Calculated properties

Cs₂AgFeCl₆ double perovskite | r2SCAN+U+rVV10 | occupation n_5p per Cs atom 6.0 | normalized first moment of the occupied Cs 5p projected density of states about the VBM -6.84 eV | occupation n_4d per Ag atom 9.8 | normalized first moment of the occupied Ag 4d projected density of states about the VBM -2.30 eV | occupation n_3d per Fe atom 5.8 | normalized first moment of the occupied Fe 3d projected density of states about the VBM -6.54 eV